Compound  Case  Functional  V/N [Å^3/atom]
delta-Al3Ni2  +2% uniaxial strain along [0001]  EAM (force field)  15.9